DFT results

Ir3ZnGa2 [P4/mmm] by PBEsol -> elastic constant C33 360.0 GPa, elastic constant C44 105.6 GPa, Poisson's ratio (Hill average) 0.320, longitudinal speed of sound in a polycrystal 4.878 km/s, transverse speed of sound in a polycrystal 2.512 km/s, elastic Debye temperature 351.0 K